1. α-PbO2-type TiO2 with 2 Ga and 2 Sb both substituting for Ti per 8 formula units, most stable configuration found, fully relaxed cell: DFT (LDA) (remark: the same calculation in r2SCAN+rVV10 missed its lab check; these methods wrongly put other TiO2 phases below rutile; the α-PbO2-type cell's phonons weren't tested) E − E_rutile 25.7 meV per formula unit
2. free-standing HfO2 slab (parent phase: monoclinic P21/c, orientation: (-101), cation layers: 8), exchange of one O for 2 F on both faces, 1 per face per 35 Å² cell: r²SCAN+rVV10 (remark: not checked against measurements) ⟨d(F–cation)⟩ for surface F bound to 1 cation 1.89 Å, mean QTAIM charge of surface fluorine bonded to 1 cation -0.68 e, ⟨dM–F⟩ for surface μ_2-F 2.17 Å, average net atomic charge (Bader) of surface fluorine with 2 cation neighbors -0.75 e, ⟨dM–O⟩ for surface μ_3-O 2.09 Å, average net atomic charge (Bader) of surface oxygen with 3 cation neighbors -1.30 e
3. adsorbed SiHOCH(CH2N(CH3)2)(CH3) on the Si-terminated NiSi2(111) surface: RPBE//rev-vdW-DF2 (remark: the same calculation in rev-vdW-DF2 missed its lab check) E_form relative to CH4, NH3, H2O, SiH4 and H2 gases 5.64 eV
4. NF + NF dissociation channel of the isolated N2F2 molecule, parent molecule: difluorodiazene: r²SCAN-D4//ωB97X-D3(BJ) (remark: not checked against measurements) dissociation energy at 0 K 3.68 eV
5. OH-terminated a-Al2O3 with 7.2 HCl/nm² adsorbed (rearranged structure), removal of one surface atom as H2O(g), 1.11 nm^2 surface supercell: RPBE//r²SCAN+rVV10 (remark: not checked against measurements; a rebuilt layer, which a real surface needn't reach; an upper bound; one patch of a glass that a learned potential made) removal energy at the easiest site found, with any ligands taken from the surface 0.55 eV
6. ferroelectric orthorhombic zirconia, Ba dopant on a Zr site: DD-RSH-CAM E(-/2-) - E_VBM 2.03 eV, E_CBM - E(-/2-) 4.43 eV
7. gallium nitride (GaN) [P63mc], wurtzite-type, uniaxial deformation normal to (0001) without Poisson relaxation: DFT (r2SCAN) d(Ga–N) of the most stretched bond at tensile strain ε = 0% 1.955 Å, d(Ga–N) of the most stretched bond at tensile strain ε = 1.2% 1.970 Å, d(Ga–N) of the most stretched bond at tensile strain ε = 3% 1.994 Å, d(Ga–N) of the most stretched bond at tensile strain ε = 6% 2.043 Å, d(Ga–N) of the most stretched bond at tensile strain ε = 9% 2.103 Å, d(Ga–N) of the most stretched bond at tensile strain ε = 12% 2.187 Å
8. removal of one bromine atom from an isolated ZrBr3 molecule to leave ZrBr2: CCSD(T)//ωB97X-D3(BJ) (remark: not checked against measurements) dissociation energy at 0 K 4.57 eV
9. gaseous Cu(PF3), name: (trifluorophosphine)copper: ωB97X-D3(BJ) distance between the copper and phosphorus atoms 2.292 Å
10. La-doped zinc-blende Al0.67Sc0.33N (12.5% of cations replaced), 0 GPa, Al26Sc16La6N48 quasirandom supercell, single configuration: DFT (r2SCAN) (remark: not checked against measurements) E − Ewz 119.5 meV per formula unit
11. clean Mo(110) single-crystal surface, ordered monolayer of the thiol C18H38S (R-SH → RS* + ½ H2, R = octadecyl), molecular coverage 4.77 nm⁻², 1 per periodic cell: BEEF-vdW on rev-vdW-DF2 geometries (remark: not checked against measurements) average reaction energy per adsorbate (uncoated surface and gas as reference, negative = favourable) -3.30 eV, work function Φ of the uncoated substrate 4.79 eV
12. amorphous HfO2 sandwiched between TiN(001) electrodes, Hf atom (bonded to 7 O at 2.05 to 2.81 Å and 1 N at 2.82 Å; bonded to the added O; 2.8 Å into the amorphous HfO2 from the electrode's outer plane) at interstitial O (1.7 Å into the amorphous HfO2 from the electrode's outer plane) in a stack: PBEsol ΔSCF on r²SCAN geometries (remark: atoms' shifts narrowly missed their lab check; one small model of the interface; the stack has a lower, rebuilt form; includes a wider rearrangement of the stack; atoms move off their sites; the oxide's binding energies are probably too high) Hf 4f BE shift vs. HfF4(g) (solid from EF, gas from E_vac) -8.07 eV
13. the aqueous cleavage of the Ge-Si bond of Ge(SiH3)(OH)2-SiH3 (a cluster model of SiGe) by F⁻, 6 further explicit waters, etchant at 1 mol/L, direct path with no adduct: PBE0-D3(BJ)/SMD//B3LYP-D4 (remark: this method missed its lab check; ωB97M-V's barriers for Ge and SiGe are far above those from measured etch rates) Gibbs free energy barrier at 25 °C (largest rise from the reactants or any preceding minimum) 122.3 kJ/mol, log10 of the reaction rate per bond in 1/s from the Eyring equation at 25 °C with 1 M etchant -8.6
14. amorphous phase of In-Ga-Zn-O with 2:3:1 cation stoichiometry, O atom (bonded to 2 In and 1 Ga; 2.25 Å from the defect) at an O vacancy holding two H (charge +2; as one H on metal and a hydroxyl; the missing O was bonded to 2 In, 1 Ga and 1 Zn; nearest metals Ga at 1.8 Å, In at 2.2 Å, Zn at 2.5 Å, In at 2.5 Å and In at 3.6 Å): LAK on r²SCAN geometries (remark: such values missed their lab check; a learned potential made the glass) ¹⁷O NMR quadrupolar coupling parameter C_Q 5.04 MHz
15. amorphous phase of In-Ga-Zn-O with 5:1:3 cation stoichiometry, Zn atom (bonded to 4 O; 3.53 Å from the defect) at an O vacancy holding one H (charge +1; as H on metal; the missing O was bonded to 1 Ga and 2 Zn; nearest metals Ga at 1.9 Å, Zn at 2.0 Å, Zn at 2.3 Å, In at 3.0 Å and Ga at 3.4 Å): DFT (r2SCAN) (remark: not checked against measurements; a learned potential made the glass; without the cell's charged background, about 0.2 eV higher per unit of positive charge; with the core hole its sign may differ) initial-state contribution to the Zn 1s binding energy shift from the average over Zn atoms in the defect-free film 0.69 eV, Zn 1s binding energy shift in the initial-state approximation, relative to the same atom without the defect 0.13 eV
16. interstitial H in loosely packed, low-density amorphous InGaZnO4 (4.75 g/cm³), sample #1, 168 atoms: HISS + transition-state theory with r²SCAN prefactors (remark: a learned potential made the glass; the activation energy is too high, to judge by measurements) log10 D_eff [cm²/s] (T = 100 °C, EF = CBM, trapping at q = -1) -16.5, log10 D_eff [cm²/s] (T = 200 °C, EF = CBM, trapping at q = -1) -13.4, log10 D_eff [cm²/s] (T = 300 °C, EF = CBM, trapping at q = -1) -11.4, log10 D_eff [cm²/s] (T = 400 °C, EF = CBM, trapping at q = -1) -10.1